Within r2SCAN+rVV10, Pd in an interstitial position in GaSb is found to have a net atomic charge of Pd from Bader analysis, defect charge state 0 of -0.41 e.